Calculated properties

crystal  method  spacing [Å]
Cu(001)/YF3(001) interface  r2SCAN+rVV10  2.05
Ni(001)/β-gallia-structured Al2O3(100) interface  r2SCAN+rVV10  2.16
Cu(001) on MgF2(110) (rutile structure)  r2SCAN+rVV10  2.03
Cr(110)/LiTaO3(10−10) interface  r2SCAN+rVV10  1.53
Cu(001)/Na2O(110) interface  r2SCAN+rVV10  2.29
Na(110) on HfSi2(101) (C49 structure)  r2SCAN+rVV10  1.92
Ti(0001)/Al-terminated Ti2AlC(0001) interface  r2SCAN+rVV10  2.27
Co(0001) on Sr-ended SrHfO3(010) (orthorhombic perovskite structure)  r2SCAN+rVV10  2.49
Pd(111)/TiSi(210) interface  r2SCAN+rVV10  1.72
Tl(0001)/YF3(111) interface  r2SCAN+rVV10  2.28
Ir(111) on MgO(110) (rock salt structure)  r2SCAN+rVV10  2.26
Pd(111)/Si-terminated Ti3SiC2(0001) interface  r2SCAN+rVV10  1.79
Rh(001) on SnO2(110) (rutile structure)  r2SCAN+rVV10  1.62
Ag(111)/ZnAl2O4(001) interface  r2SCAN+rVV10  2.57
Rh(111)/baddeleyite-structured ZrO2(001) interface  r2SCAN+rVV10  1.83
Ag(111) on ZrO2(110) (polar orthorhombic hafnia structure)  r2SCAN+rVV10  2.33